When the (100) surface plane of Ti2Ni-type Mg2Pd is calculated with r2SCAN, the surface energy γ is 1.14 J m⁻².
When the (10-1) surface plane of La4Mg3O9 (Cc, monoclinic) is calculated with r2SCAN (remark: perhaps lowered by a distortion), the surface energy γ is 0.96 J m⁻².